When Cl at the Σ5 (310)[001] symmetric tilt grain boundary in fcc Cu (substituting on the most compressed Cu site, one solute atom per 0.81 nm²) is calculated with r²SCAN (remark: this method missed its lab check), the solute segregation energy, referenced to a substitutional site in bulk Cu (negative values favour segregation) is -0.88 eV.